Calculated properties

| compound | theory | remark | activation energy in the easiest direction minus the bulk's [eV] | activation energy in the easiest direction minus the bulk's, plus the segregation energy [eV] |
|---|---|---|---|---|
| Cr diffusion along the Σ5 (310)[001] symmetric tilt grain boundary in fcc Au | DFT (PBEsol) | the same calculation in r2SCAN missed its lab check; may depend on the cell's width; metastable, as the host can rebuild around the defect | -0.56 | -0.57 |